First-principles data

Task: estimate the r2SCAN+rVV10 result for Pd<sub>5</sub>As<sub>2</sub>Se<sub>8</sub> (space group C2/c).
Answer: calculated density 6.75 g/cm³, signed distance to the hull of all other phases (positive above) 32 meV atom⁻¹ and E<sub>coh</sub> 3.65 eV per atom

Q: What does DFT-r2SCAN give for Ti<sub>2</sub>TaVC<sub>4</sub> (space group I-4m2)?
A: The calculated density is 7.71 g/cm³, the signed distance to the hull of all other phases (positive above) is 48 meV atom⁻¹, the E<sub>coh</sub> is 7.37 eV per atom and the density of states at the Fermi energy is 0.30 per eV per atom.

Task: estimate the DFT-r2SCAN result for BeZn<sub>8</sub>As<sub>6</sub> (space group Cmm2).
Answer: calculated density 5.79 g/cm³, signed distance to the hull of all other phases (positive above) 24 meV atom⁻¹ and E<sub>coh</sub> 2.38 eV per atom

Q: What does r2SCAN+rVV10 give for MgSnN<sub>2</sub> (space group Pmc2<sub>1</sub>)?
A: The calculated density is 5.16 g/cm³, the signed distance to the hull of all other phases (positive above) is -135 meV atom⁻¹ and the E<sub>coh</sub> is 4.26 eV per atom.

Q: What does DFT-r2SCAN give for 4H-Si?
A: The calculated density is 2.31 g/cm³, the signed distance to the hull of all other phases (positive above) is 4 meV atom⁻¹ and the E<sub>coh</sub> is 4.66 eV per atom.
In experiments on Si (Fd-3m), the cohesive energy is 450 kJ/mol (heat of vaporisation). In experiments on Si (cubic, Fd-3m), the density is 2.33 g/cm³ (298 K).

Q: What does DFT-r2SCAN give for Sn<sub>4</sub>O<sub>7</sub> (space group P4<sub>2</sub>/m)?
A: The calculated density is 6.63 g/cm³, the signed distance to the hull of all other phases (positive above) is 28 meV atom⁻¹ and the E<sub>coh</sub> is 4.75 eV per atom.

Q: What does DFT-r2SCAN give for Hf<sub>3</sub>NiGe<sub>3</sub> (space group C2/m)?
A: The calculated density is 11.43 g/cm³, the signed distance to the hull of all other phases (positive above) is 17 meV atom⁻¹, the E<sub>coh</sub> is 5.78 eV per atom and the density of states at the Fermi energy is 0.42 per eV per atom.

Q: What does DFT-r2SCAN give for ScZr<sub>4</sub>B<sub>4</sub>C<sub>3</sub> (space group P-3m1)?
A: The calculated density is 5.79 g/cm³, the signed distance to the hull of all other phases (positive above) is 78 meV atom⁻¹, the E<sub>coh</sub> is 7.12 eV per atom and the density of states at the Fermi energy is 0.14 per eV per atom.

Task: estimate the DFT-r2SCAN result for Cd<sub>2</sub>B<sub>9</sub>N<sub>9</sub> (space group P2/m).
Answer: calculated density 3.32 g/cm³, signed distance to the hull of all other phases (positive above) 29 meV atom⁻¹, E<sub>coh</sub> 6.26 eV per atom and density of states at the Fermi energy 0.04 per eV per atom

Q: What does DFT-r2SCAN give for AgGaSi<sub>2</sub>As<sub>4</sub> (space group I-42m)?
A: The calculated density is 4.95 g/cm³, the E<sub>coh</sub> is 3.40 eV per atom and the density of states at the Fermi energy is 0.009 per eV per atom.

Q: What does DFT-HSE06 give for Pr<sub>3</sub>Yb<sub>3</sub>(BO<sub>3</sub>)<sub>5</sub> (space group P6<sub>3</sub>mc)?
A: The calculated density is 6.65 g/cm³ and the signed distance to the hull of all other phases (positive above) is 35 meV atom⁻¹.

Task: estimate the r2SCAN+U result for triclinic CuWO4 (space group P-1).
Answer: calculated density 7.73 g/cm³ and signed distance to the hull of all other phases (positive above) -7 meV atom⁻¹
As measured, it has a density of 7.5 g/cm³ (298 K).

Task: estimate the DFT-r2SCAN result for MgZnBr<sub>4</sub> (space group I4<sub>1</sub>cd).
Answer: calculated density 3.47 g/cm³, signed distance to the hull of all other phases (positive above) 45 meV atom⁻¹ and E<sub>coh</sub> 2.75 eV per atom

Task: estimate the r2SCAN+rVV10 result for BaBS<sub>3</sub> (space group P1).
Answer: calculated density 3.24 g/cm³, signed distance to the hull of all other phases (positive above) 54 meV atom⁻¹ and E<sub>coh</sub> 4.84 eV per atom

Q: What does DFT-PBEsol give for Ti3Ta3N7 (space group P1)?
A: The calculated density is 9.68 g/cm³, the signed distance to the hull of all other phases (positive above) is 31 meV atom⁻¹ and the density of states at the Fermi energy is 0.20 per eV per atom.

Task: estimate the DFT-r2SCAN result for LiTl2CrF6 (space group P-3m1).
Answer: calculated density 6.87 g/cm³, signed distance to the hull of all other phases (positive above) -15 meV atom⁻¹ and E<sub>coh</sub> 4.14 eV per atom

Q: What does DFT-r2SCAN give for K2NiZn6 (space group P321)?
A: The calculated density is 3.77 g/cm³, the signed distance to the hull of all other phases (positive above) is 56 meV atom⁻¹, the E<sub>coh</sub> is 1.76 eV per atom and the density of states at the Fermi energy is 0.42 per eV per atom.

Q: What does DFT-r2SCAN give for CuAuWTe<sub>4</sub> (space group I222)?
A: The calculated density is 7.42 g/cm³, the signed distance to the hull of all other phases (positive above) is 43 meV atom⁻¹ and the E<sub>coh</sub> is 3.55 eV per atom.

Task: estimate the rev-vdW-DF2 result for SbSe (space group P-3m1).
Answer: calculated density 5.96 g/cm³, signed distance to the hull of all other phases (positive above) 2 meV atom⁻¹ and density of states at the Fermi energy 0.04 per eV per atom

Q: What does DFT-r2SCAN give for PtSnO4 (space group P21212)?
A: The calculated density is 9.12 g/cm³, the signed distance to the hull of all other phases (positive above) is 20 meV atom⁻¹ and the E<sub>coh</sub> is 4.61 eV per atom.

Q: What does r2SCANh give for BaSeF (space group C2/m)?
A: The calculated density is 5.15 g/cm³ and the signed distance to the hull of all other phases (positive above) is 99 meV atom⁻¹.

Task: estimate the r2SCAN+rVV10 result for β-K2SO4-type Rb<sub>2</sub>ZnBr<sub>4</sub>.
Answer: calculated density 3.86 g/cm³, signed distance to the hull of all other phases (positive above) -10 meV atom⁻¹ and E<sub>coh</sub> 2.93 eV per atom

Task: estimate the r2SCAN+rVV10 result for Cs<sub>2</sub>ZnSnTe<sub>4</sub> (space group Cc).
Answer: calculated density 4.88 g/cm³, signed distance to the hull of all other phases (positive above) -9 meV atom⁻¹ and E<sub>coh</sub> 2.89 eV per atom

Q: What does r2SCAN+rVV10 give for HfNbRe2 (space group Fm-3m)?
A: The calculated density is 16.09 g/cm³, the signed distance to the hull of all other phases (positive above) is 15 meV atom⁻¹, the E<sub>coh</sub> is 7.73 eV per atom and the density of states at the Fermi energy is 0.55 per eV per atom.

Task: estimate the r2SCAN+rVV10 result for W<sub>2</sub>Si<sub>3</sub>As<sub>3</sub>Se<sub>4</sub> (space group P-6).
Answer: calculated density 6.05 g/cm³, signed distance to the hull of all other phases (positive above) 44 meV atom⁻¹ and E<sub>coh</sub> 4.60 eV per atom

Task: estimate the DFT-r2SCAN result for Sc<sub>2</sub>CS (space group R-3m).
Answer: calculated density 3.65 g/cm³, signed distance to the hull of all other phases (positive above) -62 meV atom⁻¹, E<sub>coh</sub> 6.21 eV per atom and density of states at the Fermi energy 0.03 per eV per atom

Q: What does r2SCAN+U give for phenacite-type LiZnVO4?
A: The calculated density is 3.42 g/cm³.
In the lab, LiZnVO4 (spinel, Fd-3m) shows a density of 4.34 g/cm³ (high-pressure spinel form, X-ray density).

Q: What does DFT-PBEsol give for Li<sub>4</sub>Mg<sub>4</sub>Pt<sub>3</sub>AuIn<sub>4</sub> (space group P-43m)?
A: The calculated density is 8.44 g/cm³ and the density of states at the Fermi energy is 0.31 per eV per atom.

Q: What does DFT-r2SCAN give for Sc<sub>2</sub>WB<sub>6</sub> (space group P6<sub>3</sub>/mmc)?
A: The calculated density is 6.74 g/cm³, the signed distance to the hull of all other phases (positive above) is 9 meV atom⁻¹, the E<sub>coh</sub> is 6.74 eV per atom and the density of states at the Fermi energy is 0.11 per eV per atom.

Task: estimate the DFT-r2SCAN result for Sc<sub>3</sub>Se<sub>4</sub> (space group Pm-3m).
Answer: calculated density 4.75 g/cm³, signed distance to the hull of all other phases (positive above) 126 meV atom⁻¹, E<sub>coh</sub> 5.01 eV per atom and density of states at the Fermi energy 0.25 per eV per atom

Task: estimate the DFT-r2SCAN result for Pb<sub>4</sub>Lu<sub>2</sub>O<sub>7</sub> (space group Aem2) (nonmagnetic calculation).
Answer: calculated density 8.61 g/cm³ and E<sub>coh</sub> 5.27 eV per atom

Q: What does DFT-r2SCAN give for thortveitite-type In<sub>2</sub>Si<sub>2</sub>O<sub>7</sub>?
A: The calculated density is 5.01 g/cm³, the signed distance to the hull of all other phases (positive above) is -21 meV atom⁻¹ and the E<sub>coh</sub> is 5.60 eV per atom.
In the lab, it shows a density of 5112 kg/m³.